Computed values

Crystal  Space group  System  Theory  Remark  Core-level Ag 3d binding-energy shift (relative to Ag on Si's site at charge -3) [eV]
beta-trisilicon tetranitride  P63/m, No. 176  Ag interstitial, charge +1, atom: Ag with 9 N at 2.39 to 2.82 Å and 5 Si at 2.75 to 3.08 Å, part of the defect  HSE06 ΔSCF on r2SCAN geometries  such values missed their lab check, which had only other elements  4.60